Calculated properties

SevenNet-0 (machine-learned potential) gives In₂SnAu in Pm a Hill-averaged shear modulus GH of 7.16 GPa, a Hill-averaged Young's modulus of 20.46 GPa, a Hill-averaged Poisson ratio of 0.429, an isotropic aggregate VP of 2.545 km s⁻¹, a transverse elastic wave velocity in the polycrystal of 0.899 km s⁻¹ and a Debye temperature ΘD from the average sound velocity of 103.3 K.
PBEsol gives CuMgP in P4/nmm a Hill-averaged shear modulus GH of 49.14 GPa, a Hill-averaged Young's modulus of 126.9 GPa, a total energy with respect to the F4̄3m structure of -75.91 meV per atom, a Hill-averaged Poisson ratio of 0.291, an isotropic aggregate VP of 6.127 km s⁻¹ and a transverse elastic wave velocity in the polycrystal of 3.324 km s⁻¹.